Computed values

Rb2PdI5 [Cmmm] was studied in r2SCAN+rVV10, where its volume equals 41.6 Å³ per atom.
Within r2SCAN, Y2GaGe2 [P4/mbm] is found to have a shear modulus of 26 GPa and a Young's modulus of 70 GPa.